DFT results

- ZrW2Mo in No. 10, +1.5% [001]/[010] shear strain: SCAN calculated E_gap 0.00 eV